Crystal & Symmetry & Functional & Remark & Formation energy [eV per atom] & experiment \\
\hline
Bi2Ag3Rb3 & No. 187 & r²SCAN & - & 0.06 & - \\
ZrTiTe4 & No. 10 & PBE & doubtful: it includes the strain energy of another functional's geometry & -0.91 & - \\
TaP & No. 187 & optB88-vdW & - & -0.92 & - \\
BiCs3 & No. 194 & PBE & - & -0.45 & - \\
Cr3Si & No. 223 & PBE & - & -0.34 & formation enthalpy = -30 kcal/mol, or -0.325 eV/atom (298 K) \\
Nb2HfN3 & No. 139 & PBEsol & - & -1.47 & - \\
Co3Ti3GeSi2 & No. 174 & PBEsol & - & -0.81 & - \\
HfAl2BaO6 & No. 155 & MACE-MPA-0 (machine-learned potential) & - & -3.00 & - \\